Compound, Case, Theory, Remark, Result
interstitial C at the Σ3 (112)[1-10] symmetric tilt grain boundary in fluorite CoSi2, one solute atom per 1.04 nm², r²SCAN, not checked against measurements; it's nearly two separate defects in one place; the fracture surfaces are metastable, "free-surface segregation energy from its most stable form, which pushes one Co off its site into an interstice, in bulk CoSi2 (negative if bound) (solute left where the cleavage finds it) -0.79 eV"
interstitial B at the coincidence interface of Si-terminated CoSi2(111) with β-Si3N4(0001), "one solute atom per 0.49 nm², matched at 4:1 surface cells, rotated by 0°, Si3N4 strained by -1.2% and -1.2%", r²SCAN, "not checked against measurements; an idealized interface, with no sites tried inside the Si3N4; it's nearly two separate defects in one place; depends on the coverage, as the cell is narrow; the fracture surfaces are metastable", "free-surface segregation energy from its most stable form, which pushes one Co off its site into an interstice, in bulk CoSi2 (negative if bound) (solute on the CoSi2 fracture surface) -0.27 eV"